DFT results

| compound | space group | case | method | result |
|---|---|---|---|---|
| LiNi2Si | Fm-3m | (110) surface, 7.7 Å film | HISS | work function 4.0 eV |
| triclinic ordered Ge6.5Si0.5C | No. 1 | arsenic-for-germanium substitution (site 2 of 13), 1 of 26 replaced | r²SCAN | substitution energy 0.1 eV |